Computed values

r2SCAN run on SnAu2Sc2 [P4/mbm, no. 127], (110) face finished: surface energy = 1.2 J/m²
r2SCAN+rVV10 run on Sn3Li [I4/mmm, no. 139], (001) face finished: surface energy = 0.5 J/m²